Simulation summary

Within PBEsol (partly with r2SCAN force constants) + T-matrix and Boltzmann transport, nitrogen-site boron in hexagonal gallium nitride (defect charge -1, spin moment 1 μ_B, 1×10²⁰ defects per cm³, phonon-electron scattering not included) (remark: the same calculation in r2SCAN missed its lab check on dopants that give free carriers; the defect's scattering is probably a little low; leaves out scattering by the defect's spin or reorientation; the change in the bonds probably reaches beyond the atoms calculated; from a small supercell, whose images affect the defect strongly) is found to have a mean phonon-defect scattering rate (1 THz) of 0.47 ns⁻¹, a mean phonon-defect scattering rate (1.5 THz) of 2.6 ns⁻¹, a mean phonon-defect scattering rate (2 THz) of 9.7 ns⁻¹, a mean phonon-defect scattering rate (3 THz) of 64 ns⁻¹, a mean phonon-defect scattering rate (4 THz) of 68 ns⁻¹ and a mean phonon-defect scattering rate (6 THz) of 42 ns⁻¹.

Interstitial C in β-Ga2O3 (C2/m) (charge +4, no free-carrier scattering, 1e20 defects/cm³) was studied in PBEsol (partly with r2SCAN force constants) + T-matrix and Boltzmann transport (remark: the same calculation in r2SCAN missed its lab check on dopants that give free carriers; the defect's scattering is probably a little low; the longest shear waves are probably too slow; rough, as a distortion around the defect is nearly unstable), where its mean phonon-defect scattering rate (1 THz) equals 450 ns⁻¹.